Task: estimate the MACE-MPA-0 (machine-learned potential) result for La2PSr (R3m).
Answer: shear modulus (Hill average) 10.63 GPa, Young's modulus (Hill average) 28.29 GPa, elastic constant C11 50.44 GPa, elastic constant C12 15.58 GPa, elastic constant C13 19.52 GPa and elastic constant C33 41.68 GPa

Task: estimate the SevenNet-l3i5 (machine-learned potential) result for CoLa2Si (R3m) (remark: doubtful: it relaxed to a cell whose proportions differ from the given one's by over 8%).
Answer: shear modulus (Hill average) 3.69 GPa, Young's modulus (Hill average) 10.78 GPa, elastic constant C11 61.43 GPa, elastic constant C12 57.18 GPa, elastic constant C13 32.54 GPa and elastic constant C33 46.06 GPa

Task: estimate the PET-MAD-S 1.6 (machine-learned potential) result for IrPdPt2Si4 (Pm).
Answer: shear modulus (Hill average) 83.21 GPa, Young's modulus (Hill average) 214.7 GPa and Poisson's ratio (Hill average) 0.290

Task: estimate the PET-OMat-S (machine-learned potential) result for GaIn5Y6 (Cmmm).
Answer: shear modulus (Hill average) 19.28 GPa, Young's modulus (Hill average) 52.16 GPa, Poisson's ratio (Hill average) 0.353, longitudinal speed of sound in a polycrystal 3.682 km/s, transverse speed of sound in a polycrystal 1.755 km/s and elastic Debye temperature 198.3 K

Q: What does PET-OMAD-S (machine-learned potential) give for CSiV3 (Pnma)?
A: The shear modulus (Hill average) is 129.0 GPa, the Young's modulus (Hill average) is 321.6 GPa, the Poisson's ratio (Hill average) is 0.246, the longitudinal speed of sound in a polycrystal is 8.196 km/s, the transverse speed of sound in a polycrystal is 4.755 km/s and the elastic Debye temperature is 701.5 K.

Task: estimate the PET-OMat-S (machine-learned potential) result for CoFeNiRu (Fmmm).
Answer: shear modulus (Hill average) 97.08 GPa, Young's modulus (Hill average) 236.5 GPa, highest zone-centre vibration of the computed cell 259.1 cm⁻¹, energy of mixing from Ru2CoNi and Fe2CoNi in the Pmmm structure 3.568 meV/atom, Poisson's ratio (Hill average) 0.218 and longitudinal speed of sound in a polycrystal 5.254 km/s

Q: What does MACE-MPA-0 (machine-learned potential) give for Ca2GeS4 (Fddd)?
A: The shear modulus (Hill average) is 17.74 GPa, the Young's modulus (Hill average) is 46.75 GPa, the Poisson's ratio (Hill average) is 0.318, the longitudinal speed of sound in a polycrystal is 5.029 km/s, the transverse speed of sound in a polycrystal is 2.601 km/s and the elastic Debye temperature is 294.8 K.

Q: What does MACE-MPA-0 (machine-learned potential) give for AsAuCaO6Sr (Cm)?
A: The shear modulus (Hill average) is 24.62 GPa, the Young's modulus (Hill average) is 68.03 GPa, the highest zone-centre vibration of the computed cell is 668.3 cm⁻¹, the energy of mixing from Sr2AuAsO6 and Ca2AuAsO6 in the C2/m structure is 7.475 meV/atom, the Poisson's ratio (Hill average) is 0.382 and the longitudinal speed of sound in a polycrystal is 4.571 km/s.

Task: estimate the MACE-MPA-0+D3(BJ) (machine-learned potential) result for LiO (P-6m2).
Answer: shear modulus (Hill average) 34.77 GPa, Young's modulus (Hill average) 88.91 GPa, elastic constant C11 167.4 GPa, elastic constant C12 59.72 GPa, elastic constant C13 -4.29 GPa and elastic constant C33 171.3 GPa

Task: estimate the rVV10 result for AsP3S2Te4 (Cm).
Answer: shear modulus (Hill average) 10.93 GPa, Young's modulus (Hill average) 28.14 GPa, highest zone-centre vibration of the computed cell 457.3 cm⁻¹ and Poisson's ratio (Hill average) 0.287

Task: estimate the PET-MAD-S 1.6 (machine-learned potential) result for Pt10SeS7 (P1).
Answer: shear modulus (Hill average) 62.57 GPa, Young's modulus (Hill average) 164.7 GPa, highest zone-centre vibration of the computed cell 374.1 cm⁻¹, energy of mixing from Pt5Se4 and Pt5S4 in the P21/c structure 2.817 meV/atom, Poisson's ratio (Hill average) 0.316 and longitudinal speed of sound in a polycrystal 4.378 km/s

Q: What does DFT-r2SCAN give for In3GaAsPSb2 (Amm2)?
A: The shear modulus (Hill average) is 27.71 GPa, the Young's modulus (Hill average) is 70.83 GPa, the energy of mixing from In3GaAs2Sb2 and In3GaP2Sb2 in the Amm2 structure is 11.48 meV/atom, the Poisson's ratio (Hill average) is 0.278, the Vickers hardness (empirical estimate) is 4.184 GPa and the longitudinal speed of sound in a polycrystal is 4.097 km/s.

Q: What does MACE-MPA-0 (machine-learned potential) give for Sr8Bi3SbO2 (Amm2)?
A: The shear modulus (Hill average) is 25.37 GPa, the Young's modulus (Hill average) is 62.79 GPa, the highest zone-centre vibration of the computed cell is 338.3 cm⁻¹, the energy of mixing from Sr4Bi2O and Sr4Sb2O in the I4/mmm structure is 2.680 meV/atom, the Poisson's ratio (Hill average) is 0.238 and the longitudinal speed of sound in a polycrystal is 3.651 km/s.

Q: What does MACE-MPA-0 (machine-learned potential) give for Ca4Cu2O5S (C2/m)?
A: The shear modulus (Hill average) is 44.83 GPa, the Young's modulus (Hill average) is 113.8 GPa, the highest zone-centre vibration of the computed cell is 504.3 cm⁻¹, the Poisson's ratio (Hill average) is 0.269, the longitudinal speed of sound in a polycrystal is 6.296 km/s and the transverse speed of sound in a polycrystal is 3.539 km/s.

Q: What does DFT-HSE06 give for K2PdTe2 (Cmc21)?
A: The shear modulus (Hill average) is 7.77 GPa, the Young's modulus (Hill average) is 20.94 GPa, the Poisson's ratio (Hill average) is 0.348, the longitudinal speed of sound in a polycrystal is 2.782 km/s, the transverse speed of sound in a polycrystal is 1.345 km/s and the elastic Debye temperature is 138.9 K.

Task: estimate the DFT-PBEsol result for Mg3O6W (R-3).
Answer: shear modulus (Hill average) 68.53 GPa, Young's modulus (Hill average) 176.8 GPa, elastic constant C11 244.6 GPa and elastic constant C12 96.26 GPa